We ran HSE06 on a substitutional silicon impurity at the tin site (Si_Sn) in cassiterite (SnO2) and found that its E(+/0) - E_VBM is 0.48 eV and its donor ionization energy (+/0) is 2.36 eV.
We ran r²SCAN with HSE06 band edges on Cr on Sc's site in Au3ScO6 (P-1) and found that its E(+/0) - E_VBM is 0.90 eV and its donor ionization energy (+/0) is 1.64 eV.
We ran HSE06 on Al on Zr's site in Zr3Sn2Se8 (C2/m) (site 2a at 0 0 0) and found that its acceptor ionization energy (0/-) is 0.00 eV and its E_CBM - E(0/-) is 0.90 eV.
We ran r²SCAN on a Ga2Fe6B(10-10) slab (P-62m, #189) (Fe termination above Ga) and found that its m_loc of the uppermost Fe sites is 2.89 μB.
We ran r²SCAN on a Co12Eu2P7(0001) slab (P-6, #174) (EuCo6P4 termination above EuCo6P3) and found that its work function φ is 4.27 eV.
We ran HSE06 on F on O's site next to F on O's site in rutile GeO2 (P42/mnm) (remark: shallow levels aren't counted) and found that its only stable defect charge is 2 e.
When Eu on Cd's site in MgCdSe2 (P-4m2) (in the growth that favours it most) is calculated with r²SCAN+rVV10 with HSE06 band edges, the defect formation energy at mid-gap is 1.17 eV.
When a vacancy on the cadmium sublattice (V_Cd) in ordered Mg0.5Cd0.5SiAs2 (I-4, #82) is calculated with r²SCAN with HSE06 band edges, the E(2+/0) - E_VBM is 0.06 eV, the E_CBM - E(2+/0) is 1.82 eV, the acceptor ionization energy (0/-) is 0.12 eV, the E_CBM - E(0/-) is 1.77 eV, the E(-/2-) - E_VBM is 0.45 eV and the E_CBM - E(-/2-) is 1.44 eV.